DFT results

DFT-HSE06 gives ordered SnS1.5Se0.5 [R-3m, no. 166] a computed band gap of 1.4 eV.

PET-MAD-S 1.6 (machine-learned potential) predicts that a neutral arsenic-on-phosphorus antisite defect (As_P) (site 1 of 4) in ordered In0.8Ga0.2P0.8As0.2 [Cm, no. 8] (30-atom supercell, referenced to the pure elements) has a defect formation energy of 0.0 eV.

HSE06@PBE predicts that the CaCdO8S2 (0 1 0) surface [Amm2, no. 38] (t_film = 6.9 Å) has a computed smallest direct gap of 5.864 eV.

MACE-MPA-0+D3(BJ) (machine-learned potential) predicts that LiSbSe2 [P4/nmm] has an energy of formation of -0.7 eV per atom.

PBE+D3(BJ) gives HfPt2Se3Te3 [P3m1, no. 156] (remark: doubtful: the average over energy may be far from the value at the Fermi level itself, and can even change the other way) a density of states within about 0.4 eV of the Fermi level of 0.273 states/eV per atom.

HSE06@PBE predicts that the (11-20) surface of wurtzite AlAs [P63mc] (8.0 Å film) has a computed band gap of 2.3 eV. As measured, bulk AlAs (F-43m) has a band gap of 2.17 eV (298 K).

DFT-PBE predicts that Al5As5GaP [Pmm2, no. 25] has a static permittivity of 12.

PBE+D3(BJ) predicts that an atomically thin sheet of hafnium zirconium selenide (Hf2ZrSe6) [C2/m, no. 12] (2L) has an electron affinity of 5.1 eV.

DFT-PBE predicts that a neutral oxygen vacancy (V_O) (next to 2 Ir and 1 W) in iridium tungsten oxide (IrWO5) [Amm2, no. 38] (cell size N_atoms = 28) has a mean outward shift of the defect site's first shell of neighbours of -0.153 Å and a largest shift of a host atom of 0.233 Å.

PBE+D3 gives Al4As3P [Pm] a computed band gap of 1.5 eV.

HSE06@PBE predicts that a sheet of WMoO6 [Pmn21] (1 layer) has a computed band gap of 2.9 eV.

DFT-PBEsol gives a neutral oxygen interstitial (O_i) in Br2ITl3 [P-6m2, no. 187] (24-atom supercell, referenced to the pure elements) a defect formation energy of 0.3 eV.